Ca6MgNiPt (Immm) / r²SCAN, from the optical spectrum / plasma energy of the free electrons: 2.61 eV
rhombohedral La4MgAl2SiO12 (R-3, rhombohedral) / r²SCAN / volume: 11.0 Å³ per atom